ZnRe2 (I4/mmm, tetragonal)
functional: PET-OMAD-S (machine-learned potential)
enthalpy of formation: 0.14 eV/atom

PbHgS2 (R3m), at 6 GPa
functional: HSE06@PBE
computed minimum direct energy gap: 1.772 eV

CrLaGe3 (P63/mmc, hexagonal), spins alternating (0001) planes
functional: LDA
remark: doubtful: it includes the strain energy of another functional's geometry
energy referenced to the state obtained from a ferromagnetic (FM) initial guess: 126.6 meV per Cr atom

Ga2Al2N3Sb (Pm), -1.5% biaxial strain in the (001) plane
functional: LAK
electronic DOS in a window of about ±0.2 eV centered on the Fermi energy: 0.081 states/eV per atom

PdPtFe2 (Pmmm, orthorhombic)
functional: WC
magnetization M: 1.61 μB per atom

lithium bismuthate (R-3c, rhombohedral), +1% biaxial strain in the (0001) plane
functional: MACE-MPA-0 (machine-learned potential)
total energy per atom referenced to zero strain: 1.457 meV per atom
average in-plane normal stress (+ tensile, − compressive): 1.850 GPa

HfZnMgSiO6 (R3, rhombohedral)
functional: LDA
remark: doubtful: it includes the strain energy of another functional's geometry
enthalpy of formation: -2.93 eV/atom

ReVS4, nanosheet, +1% biaxial strain in its plane
functional: r²SCAN
electron effective mass m*: 0.53 m0

Na2Tl2PBr (P4mm, tetragonal)
functional: PBE
remark: doubtful: the gap is so narrow that the bands may be inverted
electron effective mass m*: 0.32 m0

LaGe2NbO6 (Amm2, orthorhombic)
functional: HSE06@PBE
computed minimum direct energy gap: 4.435 eV

ZrHf2O6 (Immm, orthorhombic), at 6 GPa
functional: PBEsol
computed minimum direct energy gap: 3.589 eV

In2ScYO6 (P-3m1, trigonal)
functional: MACE-MPA-0 (machine-learned potential)
lowest zone-center optical phonon frequency (negative if imaginary): -108.4 cm-1